Relaxed structures from a DFT study of the reaction Ca-O + NH3 → Ca-NH2 + H-O of one molecule with one Ca-O bond in amorphous CaMgSi2O6

They can include metastable forms, forms that only their symmetry keeps from distorting, and reference structures, such as a clean host or a free molecule. Many lattices were held, and may come from another functional. Learned potentials proposed many of the starting structures, and made any amorphous part.

A cell of the film with the gas or its products, at a minimum along the reaction's path (11 Ca, 3 H, 11 Mg, 1 N, 66 O and 22 Si atoms), relaxed in r2SCAN+rVV10:
114
Lattice="11.6196 -0.3585 -0.2594 -0.3562 11.3331 -0.1725 -0.2551 -0.1723 10.9692" pbc="T T T"
O 8.649 7.327 -0.217
Mg 4.053 7.787 -0.067
O 10.842 8.976 -0.128
Si 3.28 5.077 -0.048
N 6.138 2.718 0.099
H 6.118 3.734 0.06
O 11.09 6.427 0.098
Si 7.507 10.49 0.105
Ca 4.242 0.116 0.35
O 2.369 6.326 0.364
Si 10.121 7.69 0.514
O 2.755 9.255 0.554
O 6.071 11.007 0.567
Ca 10.766 -0.308 0.775
Si 1.67 2.583 0.788
H 5.689 2.45 0.974
O 4.493 5.033 1.039
O 8.384 9.936 1.328
O 2.491 1.346 1.359
O 8.821 4.685 1.388
Mg 0.856 6.277 1.633
O 1.058 3.695 1.829
O 8.131 2.151 1.951
O 9.816 7.604 2.104
O 4.177 7.948 2.122
Si 2.716 8.8 2.128
Mg 6.914 0.688 2.407
Si 8.088 3.701 2.443
O 6.463 4.071 2.514
Si 4.971 4.585 2.507
O 5.019 1.022 2.595
O 1.514 7.834 2.596
Mg 8.21 8.593 2.658
O 6.695 7.528 2.855
O 0.228 0.424 3.003
Mg 2.163 0.361 3.024
Mg 9.577 5.806 2.966
O 3.992 3.444 3.09
O 2.803 10.053 3.139
O -0.141 5.502 3.185
Si 0.332 3.961 3.275
Si 5.204 7.373 3.277
O 10.914 2.435 3.355
O 4.815 5.802 3.586
Si 4.5 2.028 3.739
O 6.682 10.835 3.766
Si 11.105 0.895 3.931
O 8.666 4.22 3.863
O 9.585 0.36 4.091
O 3.2 1.293 4.412
O 1.493 3.906 4.42
O 8.602 9.25 4.505
Ca 4.481 10.626 4.625
Si 8.05 10.832 4.617
Ca 0.602 7.736 4.679
O 4.704 8.113 4.663
O 9.884 6.863 4.774
O 5.611 2.292 4.876
Si 9.643 8.323 5.435
O 0.373 1.236 5.538
O 11.048 9.063 5.566
Ca 5.699 4.527 5.692
Mg 2.136 2.015 5.849
Si 1.478 4.753 5.82
O 1.903 6.291 5.837
Ca 9.105 4.783 5.952
O 7.259 6.202 5.977
O 8.102 0.068 6.245
Si 4.69 7.864 6.292
Mg 6.673 1.464 6.363
O -0.045 4.609 6.453
O 7.504 3.345 6.697
O 2.506 3.847 6.682
O 6.12 8.533 6.747
O 3.392 8.806 6.659
O 5.151 0.271 6.908
Si 7.36 7.454 6.938
O 8.785 8.266 6.856
O 4.578 6.397 6.96
Ca 0.107 11.115 7.202
O 2.62 0.888 7.431
O 5.273 3.675 7.824
Mg 2.772 6.122 7.84
Si 4.063 0.39 8.09
Si -0.156 4.838 8.12
O 9.98 4.994 8.087
Si 6.836 3.253 8.197
Si 2.727 9.052 8.169
O 1.163 9.342 8.19
Ca 8.414 -0.204 8.392
O 10.581 0.549 8.493
O 7.196 6.942 8.481
O 7.141 1.711 8.614
Ca 3.146 3.037 8.62
O 0.992 5.847 8.597
O 0.16 3.334 8.759
O 3.588 10.289 8.762
Mg 5.547 5.529 8.885
O 3.023 7.735 9.049
Si 10.845 1.901 9.335
O 4.231 1.31 9.408
O 7.142 4.341 9.354
O 3.679 5.127 9.465
O 7.122 9.255 9.798
Ca 0.709 7.809 9.926
O 9.603 2.644 10.011
Si 7.06 7.629 9.96
Ca 9.14 4.868 10.189
H 5.327 2.164 10.283
O 5.634 7.07 10.424
O 8.54 0.152 10.625
Mg 7.888 2.003 10.747
O 2.338 3.41 10.823
O 0.212 1.759 10.867

A cell of the film after the reaction (11 Ca, 3 H, 11 Mg, 1 N, 66 O and 22 Si atoms), relaxed in r2SCAN+rVV10:
114
Lattice="11.6196 -0.3585 -0.2594 -0.3562 11.3331 -0.1725 -0.2551 -0.1723 10.9692" pbc="T T T"
O 8.655 7.32 -0.193
Mg 8.043 2.235 -0.086
Si 3.303 5.074 -0.055
O 10.842 8.976 -0.096
O 0.4 2.011 -0.019
Mg 4.069 7.857 -0.044
O 11.094 6.423 0.139
Si 7.494 10.45 0.163
N 5.995 2.366 0.273
Ca 4.497 0.528 0.385
O 2.382 6.297 0.381
Si 10.126 7.689 0.548
O 2.628 9.168 0.545
O 6.047 10.798 0.724
Ca 10.752 -0.3 0.788
Si 1.671 2.626 0.801
O 4.539 5.009 1.004
H 6.037 2.901 1.133
O 2.5 1.381 1.337
O 8.454 9.905 1.328
O 8.837 4.685 1.44
Mg 0.87 6.227 1.65
O 1.124 3.76 1.861
O 8.117 2.182 2.046
O 9.812 7.602 2.137
O 4.165 7.994 2.12
Si 2.651 8.773 2.118
Mg 6.885 0.716 2.413
Si 8.102 3.735 2.521
Si 4.971 4.585 2.49
O 6.485 4.142 2.624
O 1.513 7.761 2.644
Mg 8.204 8.589 2.679
O 4.99 0.916 2.758
O 6.672 7.539 2.869
O 0.244 0.413 3.012
Mg 2.178 0.367 2.985
O 4.001 3.416 3.028
Mg 9.614 5.823 3.012
O 2.706 10.021 3.137
O -0.135 5.497 3.225
O 10.948 2.422 3.327
Si 0.355 3.969 3.304
Si 5.173 7.378 3.266
O 4.751 5.812 3.555
Si 4.46 2.04 3.787
O 6.72 10.89 3.794
Si 11.124 0.889 3.934
O 8.704 4.25 3.927
O 9.606 0.361 4.091
O 3.128 1.344 4.419
Ca 4.505 10.571 4.418
O 1.48 3.904 4.486
O 8.599 9.255 4.525
Si 8.083 10.846 4.642
Ca 0.633 7.8 4.718
O 4.693 8.116 4.663
O 9.91 6.888 4.82
O 5.562 2.382 4.912
Si 9.642 8.347 5.47
O 0.345 1.25 5.569
Ca 5.735 4.596 5.649
O 11.034 9.111 5.6
Mg 2.078 2.079 5.842
Si 1.449 4.784 5.872
O 1.881 6.315 5.873
Ca 9.142 4.833 5.999
O 7.282 6.23 5.99
O 8.157 0.084 6.279
Mg 6.684 1.451 6.27
Si 4.669 7.879 6.295
O -0.069 4.633 6.509
O 5.134 0.172 6.683
O 7.572 3.321 6.7
O 2.469 3.877 6.744
O 3.352 8.792 6.661
O 6.1 8.542 6.769
O 4.57 6.406 6.943
O 8.77 8.301 6.886
Si 7.35 7.477 6.961
Ca 0.088 11.136 7.235
O 2.628 0.95 7.433
O 5.308 3.763 7.775
Si 4.077 0.323 7.87
Mg 2.779 6.14 7.864
O 9.976 5.051 8.145
Si 6.845 3.288 8.156
Si -0.167 4.873 8.179
Si 2.705 9.059 8.175
O 1.142 9.348 8.209
Ca 8.421 -0.207 8.44
O 6.944 1.683 8.541
O 7.196 6.936 8.499
O 10.577 0.535 8.579
Ca 3.247 3.051 8.59
O 1.002 5.86 8.64
O 3.55 10.351 8.688
O 0.092 3.358 8.814
Mg 5.569 5.533 8.936
H 5.661 1.462 8.98
O 4.599 1.319 9.074
O 3.049 7.766 9.066
Si 10.791 1.921 9.389
O 7.152 4.285 9.382
O 3.694 5.125 9.453
O 7.149 9.256 9.812
O 9.488 2.617 9.997
Si 7.071 7.63 9.98
Ca 0.733 7.846 10.006
Ca 9.13 4.869 10.236
O 5.641 7.082 10.442
H 5.363 2.881 10.589
O 8.418 0.192 10.681
O 2.354 3.398 10.787

A cell of the film with the gas or its products, at a minimum along the reaction's path (11 Ca, 3 H, 11 Mg, 1 N, 66 O and 22 Si atoms), relaxed in r2SCAN+rVV10:
114
Lattice="11.088 0.1315 -0.0859 0.1292 11.3182 0.2728 -0.0881 0.2735 10.9862" pbc="T T T"
O 2.637 0.315 0.343
O 0.093 6.544 0.396
Ca 7.037 5.28 0.571
O 8.627 7.274 0.589
O 9.269 4.806 0.71
O 5 7.8 0.877
O 1.839 8.995 0.862
O 5.323 10.439 0.865
O 9.25 9.835 1.109
O 1.638 4.272 1.167
Mg 1.883 6.244 1.226
Si 9.845 6.277 1.154
O 6.806 2.61 1.321
Mg 4.07 0.825 1.522
O 4.985 4.952 1.676
Si 5.144 9.082 1.878
O 3.088 2.387 2.365
Si 1.794 3.373 2.509
Si 2.141 8.893 2.524
O 3.696 9.404 2.545
O 0.385 2.447 2.655
O 10.077 6.123 2.72
O 1.904 7.335 2.847
O 5.615 0.75 2.902
Si 6.556 2.086 2.875
Ca 9.183 3.935 2.878
O 6.273 9.053 2.971
Ca 10.053 10.32 3.04
O 7.209 5.189 3.105
Si 5.613 4.835 3.15
O 1.212 9.921 3.312
O 8.043 1.999 3.44
O 5.6 3.227 3.599
O 1.768 4.405 3.764
Si 0.198 1.965 4.243
O 10.505 0.677 4.341
O 4.933 5.739 4.347
Mg 6.456 10.404 4.335
Ca 3.973 1.654 4.438
Ca 0.386 6.384 4.399
O 10.018 8.527 4.495
O 10.27 3.195 4.764
O 1.653 1.824 4.939
O 8.35 10.49 4.881
Mg 8.633 1.063 5.048
O 3.612 10.776 4.961
O 3.957 8.079 5.269
Ca 7.456 6.058 5.36
H 0.301 8.421 5.399
Ca 1.421 10.758 5.439
Mg 2.298 3.944 5.538
O 6.49 1.313 5.565
H 1.999 7.958 5.557
Si 8.966 9.112 5.563
Si 4.267 6.495 5.66
Si 4.142 9.58 5.876
O 7.814 8.123 6.019
N 1.18 8.414 5.951
O 3.981 3.16 6.07
O 2.841 5.842 6.098
O 9.631 5.579 6.211
O 5.676 9.902 6.23
Si 6.864 2.573 6.538
O 6.724 4.156 6.5
Mg 10.136 3.659 6.585
O 5.401 6.559 6.816
O 8.433 2.223 6.93
H 1.027 8.153 6.922
O 9.861 9.597 6.934
O 1.11 3.621 7.077
O 3.242 9.733 7.262
Mg 6.13 11.379 7.464
Si 4.349 3.041 7.61
O 5.739 2.124 7.76
Si 9.44 5.791 7.841
Ca 6.584 8.223 7.921
O 7.625 10.351 8.078
O 3.122 2.048 8.22
O 7.949 6.304 8.221
Mg 6.137 5.272 8.258
Ca 2.111 5.847 8.309
Si 9.172 10.16 8.295
Si 1.625 2.796 8.362
O 9.624 4.239 8.422
O 4.345 4.357 8.511
O 10.771 6.486 8.458
O 0.695 1.526 8.687
Si 2.904 9.155 8.729
O 9.857 11.552 8.705
O 1.674 8.146 8.774
Mg 8.447 2.812 8.928
O 4.251 8.43 9.291
O 5.281 11.057 9.256
Si 10.593 1.033 9.533
O 1.76 3.857 9.552
O 9.457 9.095 9.581
O 2.509 10.48 9.608
Mg 3.652 0.791 9.657
Mg 0.011 7.809 9.701
O 6.888 3.571 9.857
O 5.699 6.431 9.913
O 9.78 2.204 10.223
O 6.999 0.92 10.441
Ca 10.85 4.274 10.471
Si 4.476 7.301 10.494
O 7.078 9.471 10.524
Si 6.233 10.859 10.537
O 3.09 6.471 10.668
O 4.707 2.13 10.817
Si 6.319 2.387 10.802
O 0.26 11.132 10.895
Ca 3.576 4.196 11.037
Si 8.58 9.109 11.065
Si 1.787 10.693 11.095

A cell of the film with the gas or its products, at a minimum along the reaction's path (11 Ca, 3 H, 11 Mg, 1 N, 66 O and 22 Si atoms), relaxed in r2SCAN+rVV10:
114
Lattice="11.088 0.1315 -0.0859 0.1292 11.3182 0.2728 -0.0881 0.2735 10.9862" pbc="T T T"
O 2.689 0.336 0.286
O 0.166 6.552 0.508
Ca 7.133 5.252 0.569
O 8.711 7.315 0.588
O 1.935 9.013 0.742
O 5.43 10.474 0.846
O 5.086 7.832 0.917
O 9.397 4.883 1
O 9.192 9.902 1.051
O 1.685 4.155 1.163
Mg 1.986 6.138 1.19
O 6.829 2.53 1.337
Si 9.921 6.401 1.317
Mg 4.102 0.795 1.52
O 5.096 4.915 1.645
Si 5.218 9.136 1.874
O 3.099 2.265 2.438
Si 2.252 8.892 2.386
Si 1.829 3.271 2.522
O 3.752 9.558 2.468
O 2.216 7.319 2.689
O 0.401 2.377 2.758
Ca 10.146 10.654 2.793
O 5.641 0.731 2.947
Si 6.589 2.07 2.904
O 10.144 6.524 2.906
O 6.313 9.087 3
Ca 9.27 4.019 3.12
Si 5.689 4.814 3.134
O 7.289 5.173 3.14
O 1.174 9.776 3.16
O 8.098 2.016 3.437
O 5.639 3.219 3.608
O 1.81 4.357 3.735
H 9.861 7.924 3.83
Si 0.28 1.844 4.348
O 5.037 5.759 4.312
Ca 0.998 6.436 4.348
O 9.954 8.782 4.335
Mg 6.468 10.453 4.34
O 10.627 0.531 4.381
Ca 3.953 1.525 4.494
O 10.223 2.94 4.91
O 8.323 10.633 4.926
O 1.72 1.878 5.03
O 3.38 10.682 4.992
Mg 8.745 1.185 5.081
O 3.95 8.049 5.195
Ca 7.407 6.067 5.413
Ca 1.178 10.127 5.398
Mg 2.331 3.819 5.515
Si 8.926 9.259 5.545
O 6.495 1.359 5.581
Si 4.3 6.481 5.601
Si 4.078 9.537 5.844
O 2.916 5.725 5.957
O 7.869 8.173 5.974
O 4.029 3.105 6.079
N 1.025 7.815 6.145
O 5.602 9.962 6.178
O 9.529 5.5 6.264
O 6.701 4.173 6.54
Si 6.85 2.593 6.58
H 1.899 7.992 6.627
Mg 10.116 3.641 6.665
O 5.403 6.603 6.79
H 0.294 8.042 6.815
O 9.908 9.698 6.86
O 8.412 2.242 7.003
O 1.084 3.683 7.061
O 3.198 9.53 7.248
Mg 6.157 11.399 7.426
Si 4.365 3.061 7.626
O 5.742 2.123 7.807
Si 9.355 5.788 7.878
Ca 1.746 5.979 7.949
Ca 6.566 8.259 7.928
O 7.674 10.368 8.016
O 7.875 6.34 8.216
O 3.096 2.141 8.269
Mg 6.11 5.32 8.266
Si 9.222 10.205 8.267
Si 1.611 2.915 8.386
O 9.582 4.262 8.516
O 4.396 4.369 8.525
O 10.623 6.557 8.525
O 9.914 11.582 8.714
O 0.674 1.663 8.769
Si 2.906 9.12 8.78
O 1.679 8.13 8.932
Mg 8.422 2.794 8.982
O 5.299 11.053 9.211
O 4.282 8.482 9.367
O 1.714 4.051 9.501
O 9.497 9.132 9.548
O 2.504 10.541 9.513
Mg 3.688 0.825 9.61
Si 10.599 1.084 9.575
Mg 0.023 7.805 9.81
O 6.908 3.614 9.921
O 5.763 6.475 9.94
O 7.03 0.95 10.344
O 9.748 2.207 10.3
O 7.098 9.467 10.434
Ca 10.835 4.317 10.543
Si 4.537 7.328 10.54
Si 6.272 10.876 10.478
O 3.185 6.484 10.738
O 4.726 2.134 10.803
Si 6.331 2.389 10.809
Ca 3.631 4.25 10.879
O 0.288 11.183 10.933
Si 8.589 9.133 11.013
Si 1.831 10.732 11.022

A cell of the film after the reaction (11 Ca, 3 H, 11 Mg, 1 N, 66 O and 22 Si atoms), relaxed in r2SCAN+rVV10:
114
Lattice="11.088 0.1315 -0.0859 0.1292 11.3182 0.2728 -0.0881 0.2735 10.9862" pbc="T T T"
O 2.766 0.31 0.28
Ca 7.196 5.295 0.563
O 0.22 6.587 0.564
O 8.783 7.364 0.647
O 2.018 9.002 0.738
O 5.13 7.868 0.891
O 5.527 10.507 0.863
O 9.454 4.941 1.083
O 9.219 9.971 1.074
O 1.712 4.15 1.185
Mg 2.036 6.127 1.183
O 6.887 2.487 1.371
Si 9.99 6.456 1.405
Mg 4.152 0.787 1.542
O 5.173 4.929 1.634
Si 5.3 9.155 1.867
O 3.13 2.248 2.447
Si 2.365 8.87 2.375
Si 1.859 3.249 2.532
O 3.835 9.591 2.461
Ca 10.42 10.841 2.591
O 2.37 7.296 2.668
O 0.445 2.325 2.774
Si 6.609 2.064 2.942
O 5.665 0.724 2.976
O 10.249 6.615 2.982
O 6.374 9.081 3.012
Si 5.739 4.822 3.136
Ca 9.306 4.011 3.16
O 7.34 5.178 3.173
O 1.265 9.703 3.168
O 8.106 2.044 3.511
O 5.651 3.229 3.603
O 1.829 4.326 3.756
H 9.982 8.148 3.888
O 5.067 5.765 4.303
O 9.99 9.04 4.327
O 10.69 0.488 4.367
Si 0.339 1.806 4.373
Ca 1.191 6.441 4.354
Mg 6.469 10.446 4.37
Ca 3.989 1.509 4.539
O 10.265 2.884 4.937
O 3.364 10.662 5.01
Mg 8.834 1.202 5.1
O 1.766 1.874 5.065
O 8.24 10.718 5.109
O 3.934 8.026 5.174
Ca 7.469 6.092 5.431
Ca 1.125 9.966 5.419
Mg 2.341 3.795 5.546
O 6.338 1.381 5.595
Si 4.337 6.475 5.598
Si 8.979 9.378 5.605
Si 4.048 9.506 5.855
O 2.959 5.709 5.961
O 8.04 8.181 6.033
O 4.042 3.113 6.12
H 10.867 7.525 6.195
N 0.778 7.631 6.243
O 5.575 9.903 6.227
O 9.563 5.464 6.32
O 6.728 4.176 6.532
Si 6.821 2.589 6.57
Mg 10.131 3.596 6.685
O 5.451 6.62 6.775
O 9.981 9.853 6.914
O 8.38 2.175 6.961
O 1.094 3.653 7.099
H 0.907 8.098 7.14
O 3.088 9.446 7.209
Mg 6.18 11.38 7.416
Si 4.381 3.073 7.664
O 5.766 2.157 7.861
Si 9.363 5.7 7.936
Ca 6.625 8.252 7.944
Ca 1.792 5.964 7.952
O 7.701 10.372 8.056
O 3.117 2.146 8.31
Mg 6.14 5.314 8.269
O 7.906 6.311 8.254
Si 9.252 10.272 8.329
Si 1.626 2.904 8.433
O 9.543 4.152 8.523
O 4.41 4.394 8.549
O 9.717 0.345 8.613
O 10.632 6.398 8.675
O 0.7 1.648 8.845
Si 2.876 9.097 8.767
Mg 8.42 2.652 9.015
O 1.646 8.112 8.953
O 5.337 11.046 9.22
O 4.266 8.482 9.341
O 1.738 4.052 9.533
O 2.492 10.535 9.488
Mg 3.743 0.824 9.616
O 9.551 9.162 9.58
Si 10.635 1.124 9.702
Mg 11.091 7.888 9.749
O 5.811 6.519 9.923
O 6.959 3.63 9.961
O 7.084 0.986 10.307
O 9.8 2.251 10.431
Ca 10.831 4.413 10.524
Si 4.571 7.347 10.527
O 7.154 9.481 10.454
Si 6.336 10.896 10.472
O 3.234 6.481 10.737
O 4.77 2.139 10.826
Si 6.371 2.406 10.838
Ca 3.667 4.246 10.897
Si 1.891 10.721 11.024
O 0.345 11.207 11.046
Si 8.642 9.172 11.054

A cell of the film with the gas or its products, at a minimum along the reaction's path (11 Ca, 3 H, 11 Mg, 1 N, 66 O and 22 Si atoms), relaxed in r2SCAN+rVV10:
114
Lattice="11.088 0.1315 -0.0859 0.1292 11.3182 0.2728 -0.0881 0.2735 10.9862" pbc="T T T"
Ca 3.605 3.922 0.141
O 2.626 0.298 0.226
O 0.128 6.593 0.191
Si 8.672 8.944 0.159
Ca 7.128 5.347 0.637
O 8.693 7.355 0.572
O 5.38 10.538 0.752
O 5.02 7.92 0.861
O 1.874 8.969 0.855
Mg 1.904 6.319 1.03
O 9.462 4.988 1.054
O 6.852 2.647 1.234
O 1.542 4.374 1.18
Si 10.019 6.517 1.211
O 9.105 9.902 1.3
Mg 3.945 0.909 1.444
O 5.026 4.937 1.63
Si 5.194 9.258 1.816
Ca 9.282 2.9 1.941
O 3.015 2.503 2.296
O 3.744 9.657 2.432
Si 1.713 3.462 2.515
Si 2.39 8.768 2.453
O 10.545 7.05 2.614
O 2.494 7.184 2.623
O 5.381 0.867 2.691
O 0.372 2.445 2.669
Si 6.469 2.018 2.772
H 7.95 8.305 2.889
O 7.198 5.247 3.044
O 6.246 9.194 2.967
Si 5.633 4.822 3.12
O 7.957 1.684 3.227
Ca 10.233 9.73 3.163
H 7.639 6.8 3.274
O 1.363 9.373 3.494
O 5.677 3.226 3.578
H 9.097 7.385 3.663
N 8.103 7.657 3.672
O 1.658 4.436 3.807
O 10.699 0.349 3.931
Si 0.201 1.714 4.175
O 4.924 5.689 4.327
Ca 1.029 6.729 4.347
Ca 3.988 1.581 4.395
Mg 7.017 9.235 4.746
O 10.057 2.586 4.836
Mg 8.656 0.972 4.863
O 1.631 1.717 4.911
O 3.923 8.031 5.147
O 8.682 10.285 5.061
O 3.605 10.746 5.057
O 10.769 8.626 5.272
O 6.497 1.282 5.53
Mg 2.15 3.806 5.538
Ca 7.51 5.95 5.512
Ca 1.373 10.449 5.466
Si 4.26 6.463 5.614
Si 4.158 9.488 5.844
O 3.877 3.123 6.033
O 2.799 5.848 6.037
Si 9.46 9.177 6.024
O 9.536 5.307 6.241
O 5.711 9.639 6.295
O 8.266 8.178 6.438
Si 6.823 2.514 6.55
O 6.641 4.093 6.492
Mg 10.021 3.413 6.555
O 5.404 6.583 6.776
O 8.345 2.153 7.03
O 0.978 3.457 7.081
O 3.126 9.539 7.167
O 10.147 10.054 7.317
Mg 6.129 11.315 7.335
Si 4.269 3.018 7.566
O 5.63 2.073 7.719
Si 9.382 5.566 7.845
Ca 6.681 8.158 8.091
O 7.669 10.474 8.125
O 3.028 2.058 8.236
O 7.906 6.125 8.223
Mg 6.132 5.171 8.299
Ca 2.282 5.85 8.294
Si 1.541 2.809 8.437
O 4.302 4.358 8.447
O 9.598 4.044 8.491
O 10.657 6.334 8.481
Si 9.181 10.49 8.553
O 1.634 8.035 8.724
Si 2.832 9.072 8.686
O 9.433 0.605 8.956
O 0.619 1.61 9.007
Mg 8.439 2.576 9.011
O 5.259 11.027 9.152
O 4.215 8.447 9.279
Mg 10.976 7.952 9.384
O 1.748 3.963 9.529
O 2.381 10.421 9.527
Mg 3.639 0.763 9.576
O 9.519 9.312 9.717
O 6.884 3.614 9.786
O 5.798 6.538 9.918
Si 10.576 1.215 9.963
O 6.979 1.018 10.289
Ca 10.852 4.66 10.345
Si 6.251 10.918 10.414
Si 4.532 7.354 10.5
O 7.112 9.531 10.492
O 3.188 6.453 10.612
O 4.661 2.184 10.748
O 9.839 2.407 10.736
Si 6.258 2.455 10.725
Si 1.768 10.654 11.062
O 0.226 11.134 11.098

A cell of the film with the gas or its products, at a minimum along the reaction's path (11 Ca, 3 H, 11 Mg, 1 N, 66 O and 22 Si atoms), relaxed in r2SCAN+rVV10:
114
Lattice="11.088 0.1315 -0.0859 0.1292 11.3182 0.2728 -0.0881 0.2735 10.9862" pbc="T T T"
O 2.644 0.32 0.221
Ca 3.643 3.908 0.17
Si 8.68 8.879 0.174
O 0.132 6.652 0.399
Ca 7.119 5.191 0.519
O 8.678 7.308 0.648
O 9.36 4.883 0.842
O 1.888 8.99 0.811
O 5.354 10.512 0.784
O 4.948 7.91 0.873
O 6.841 2.706 1.238
O 1.599 4.372 1.205
Mg 1.923 6.33 1.178
Si 9.947 6.355 1.227
O 9.142 9.837 1.305
Mg 4.024 0.87 1.452
O 5.087 5.008 1.672
Si 5.122 9.224 1.844
O 3.071 2.466 2.281
Si 1.773 3.428 2.517
Si 2.212 8.96 2.467
O 3.685 9.648 2.466
O 5.521 0.891 2.698
O 0.396 2.471 2.687
Si 6.558 2.101 2.778
O 10.304 6.291 2.788
O 2.108 7.393 2.798
H 8.09 8.466 2.843
Ca 9.265 3.935 2.945
O 6.168 9.162 2.995
O 7.289 5.202 3.142
Si 5.685 4.852 3.159
H 7.631 6.979 3.165
Ca 10.133 10.298 3.156
O 1.243 9.917 3.283
O 8.05 1.969 3.354
O 5.671 3.258 3.588
H 9.104 7.429 3.628
N 8.136 7.771 3.594
O 1.791 4.422 3.801
O 10.536 0.647 4.339
Si 0.234 1.929 4.261
O 4.981 5.742 4.347
Ca 4.062 1.591 4.382
Ca 0.8 6.545 4.452
Mg 6.975 9.248 4.739
O 10.298 3.139 4.802
O 1.688 1.777 4.944
Mg 8.566 1.011 4.975
O 8.618 10.34 5.031
O 10.709 8.696 5.051
O 3.597 10.767 5.051
O 3.942 8.05 5.154
Mg 2.269 3.836 5.55
Ca 1.374 10.594 5.466
O 6.505 1.297 5.555
Ca 7.527 6.053 5.562
Si 4.273 6.493 5.634
Si 4.146 9.51 5.844
Si 9.43 9.176 5.91
O 3.986 3.124 6.036
O 2.828 5.852 6.067
O 9.622 5.491 6.299
O 8.217 8.191 6.329
O 5.693 9.678 6.304
Si 6.87 2.55 6.544
O 6.714 4.133 6.508
Mg 10.115 3.566 6.622
O 5.426 6.606 6.791
O 8.436 2.186 6.913
O 1.103 3.587 7.124
O 3.108 9.538 7.156
O 10.138 9.913 7.26
Mg 6.152 11.324 7.367
Si 4.337 3.017 7.579
O 5.721 2.099 7.747
Si 9.412 5.661 7.92
Ca 6.647 8.191 8.093
O 7.669 10.38 8.093
O 3.105 2.027 8.202
Mg 6.138 5.202 8.293
Ca 2.189 5.793 8.327
O 7.92 6.204 8.26
Si 1.616 2.768 8.415
O 9.588 4.106 8.47
O 4.322 4.355 8.459
Si 9.187 10.364 8.502
O 10.697 6.35 8.625
Si 2.851 9.061 8.678
O 9.453 0.506 8.801
O 0.654 1.515 8.765
O 1.645 8.036 8.754
Mg 8.493 2.597 8.998
O 5.312 11.023 9.183
O 4.229 8.413 9.263
O 2.466 10.43 9.511
Mg 3.689 0.764 9.588
O 1.786 3.825 9.603
Mg 11.055 7.945 9.559
O 9.507 9.231 9.718
Si 10.613 1.148 9.757
O 6.911 3.584 9.777
O 5.761 6.502 9.932
O 7.017 0.976 10.359
Ca 10.864 4.435 10.441
O 9.898 2.347 10.487
Si 4.503 7.332 10.511
O 7.117 9.502 10.533
Si 6.267 10.896 10.473
O 4.707 2.163 10.746
Si 6.31 2.433 10.748
O 3.15 6.45 10.672
O 0.255 11.098 10.945
Si 1.805 10.674 11.018

A cell of the film with the gas or its products, at a minimum along the reaction's path (11 Ca, 3 H, 11 Mg, 1 N, 66 O and 22 Si atoms), relaxed in r2SCAN+rVV10:
114
Lattice="11.088 0.1315 -0.0859 0.1292 11.3182 0.2728 -0.0881 0.2735 10.9862" pbc="T T T"
Ca 3.617 3.96 0.126
O 2.593 0.329 0.214
O 0.076 6.604 0.194
Si 8.653 8.979 0.196
Ca 7.191 5.346 0.42
O 8.67 7.381 0.615
O 5.313 10.581 0.666
O 4.939 7.961 0.785
O 1.867 8.982 0.813
Mg 1.867 6.372 0.995
O 9.432 4.974 1.091
O 1.562 4.421 1.171
Si 9.992 6.516 1.245
O 6.895 2.597 1.254
O 9.126 9.984 1.278
Mg 3.94 0.913 1.438
O 5.217 5.041 1.609
Si 5.159 9.287 1.733
Ca 9.347 2.738 1.833
O 3.061 2.559 2.261
Si 2.367 8.795 2.418
O 3.724 9.692 2.399
Si 1.746 3.501 2.498
O 0.422 2.467 2.642
O 10.539 7.036 2.638
O 2.5 7.209 2.587
O 5.405 0.85 2.689
Si 6.464 2.02 2.793
O 6.272 9.202 2.812
Si 5.606 4.833 3.144
H 7.85 7.634 3.054
Ca 10.079 9.566 3.22
O 7.275 5.151 3.261
O 7.947 1.855 3.362
O 1.304 9.36 3.446
O 5.619 3.244 3.532
H 7.745 4.368 3.596
O 1.704 4.462 3.797
O 10.655 0.4 3.893
N 8.186 7.853 3.99
Si 0.239 1.736 4.146
H 9.062 7.337 4.074
O 4.912 5.732 4.295
Ca 1.048 6.787 4.329
Ca 3.997 1.571 4.423
Mg 7.036 9.419 4.555
O 10.143 2.662 4.823
Mg 8.794 1.043 4.917
O 1.663 1.707 4.887
O 3.601 10.741 4.999
O 3.911 8.046 5.12
O 8.651 10.388 5.242
O 10.811 8.736 5.349
Ca 1.35 10.449 5.407
O 6.266 1.346 5.501
Mg 2.183 3.846 5.53
Ca 7.553 6.203 5.607
Si 4.264 6.499 5.61
Si 4.166 9.504 5.808
O 3.893 3.143 6.048
O 2.815 5.867 6.036
Si 9.496 9.257 6.126
O 5.732 9.655 6.229
O 9.535 5.352 6.269
O 6.65 4.155 6.399
Si 6.757 2.568 6.463
Mg 10.053 3.469 6.533
O 5.415 6.628 6.761
O 8.479 8.194 6.753
O 8.299 2.138 6.861
O 1.022 3.527 7.081
O 3.117 9.561 7.121
Mg 6.141 11.329 7.28
O 10.198 10.191 7.381
Si 4.274 3.049 7.586
O 5.68 2.179 7.76
Si 9.371 5.557 7.876
Ca 6.701 8.227 8.129
O 3.047 2.075 8.245
Mg 6.088 5.228 8.22
O 7.649 10.534 8.176
Ca 2.192 5.858 8.276
O 7.898 6.092 8.308
Si 1.555 2.824 8.425
O 4.281 4.401 8.449
O 9.577 4.002 8.464
O 10.665 6.283 8.537
Si 2.802 9.094 8.634
Si 9.17 10.537 8.584
O 1.587 8.072 8.697
O 0.604 1.613 8.909
Mg 8.361 2.546 8.893
O 9.372 0.686 8.96
O 5.258 11.054 9.09
O 4.183 8.444 9.203
Mg 10.922 7.966 9.37
O 2.41 10.443 9.501
Mg 3.648 0.762 9.582
O 1.744 3.946 9.552
O 9.485 9.342 9.735
O 6.909 3.639 9.831
Si 10.589 1.243 9.906
O 5.764 6.568 9.866
O 6.969 1.032 10.261
Ca 10.849 4.661 10.356
Si 4.489 7.376 10.44
Si 6.243 10.934 10.358
O 7.085 9.541 10.517
O 3.158 6.46 10.58
O 9.928 2.434 10.735
Si 6.268 2.461 10.736
O 4.668 2.22 10.76
Si 1.762 10.669 11.022
O 0.218 11.126 10.988
